First-principles data

With PBEsol, we obtain for Pb₃SSeTe (C2/m, #12) a bulk modulus B0 of 51 GPa.